Si (silicon), substitutional Fe atom, charge 0, spin 2, about Cs symmetry, nucleus: Si with 3 Si at 2.34 to 2.35 Å and 1 Fe at 2.39 Å, 2.39 Å from the atom with the most spin; HSE06 (remark: the isotropic part lacks core polarization); ²⁹Si a_iso: -11.9 MHz; ²⁹Si dipolar hyperfine coupling T (A∥ = a_iso + 2T): -3.89 MHz
β-Si3N4 (P63/m), Ti on Si's site, charge -2, spin 1, about Cs symmetry, nucleus: Si with 4 N at 1.65 to 1.77 Å, 2.82 Å from the atom with the most spin; r2SCAN on HSE06 geometries (remark: the isotropic part lacks core polarization); ²⁹Si a_iso: -9.70 MHz; ²⁹Si dipolar hyperfine coupling T (A∥ = a_iso + 2T): -0.57 MHz
4H-SiC (P63mc), N on C's site next to a vacancy of C, 4H polytype, charge 0, spin 1/2, on the hexagonal site of C and the quasi-cubic site of C, about Cs symmetry, nucleus: Si with 4 C at 1.87 to 1.90 Å, 3.06 Å from the atom with the most spin, mean of 2 alike; r2SCAN on HSE06 geometries (remark: rough, as it's sensitive to the k-mesh; the isotropic part lacks core polarization); ²⁹Si a_iso: -7.89 MHz; ²⁹Si dipolar hyperfine coupling T (A∥ = a_iso + 2T): -2.49 MHz
alpha-quartz silica, defect pair of Ge substituting for Si and an O self-interstitial, charge +1, spin 1/2, about C1 symmetry, nucleus: Si with 4 O at 1.61 to 1.64 Å, 3.22 Å from the atom with the most spin; DD-PBE0 on HSE06 geometries (remark: the isotropic part lacks core polarization); ²⁹Si a_iso: -0.30 MHz; ²⁹Si dipolar hyperfine coupling T (A∥ = a_iso + 2T): -0.36 MHz